When the point defect Al_Sc in B-type scandium oxide (4i site at (0.47, 0, 0.18), under the growth conditions most favorable for the defect) is calculated with r²SCAN with HSE06 band edges, the formation energy with Fermi level at valence band top (charge +1) is 0.19 eV and the formation energy with Fermi level at valence band top (charge 0) is 0.88 eV.